tetragonal LaPd5P (P4/mmm, no. 123), point defect Ba_La, 1/4 substitution | r²SCAN | density of states within about 0.4 eV of the Fermi energy 0.340 states/eV per atom